Compound  System  Theory  Remark  Reaction energy relative to the bare film per O replaced by 2 F, consuming HF and releasing H2O (negative if favorable) [eV]
isolated slab with 8 metal-atom layers built from bulk ferroelectric Pca21 ZrO2 in the (101) orientation  bulk P along [001], 2 surface oxygen per face per 37 Å² cell replaced, each by 2 fluorine atoms  r²SCAN on r²SCAN+rVV10 geometries  not checked against measurements; includes the effect of the field from its faces' net charge; the bare film is only metastable; it may have no barrier to the lower form; only metastable  -2.557